Formula & Symmetry & Theory & Remark & Energy of mixing from Si3C2Sn and Si3C2Ge in the P3m1 structure [meV/atom] \\
\hline
Si$_{6}$C$_{4}$SnGe & Cm & optB88-vdW & doubtful: it includes the strain energy of another functional's geometry & 2.698 \\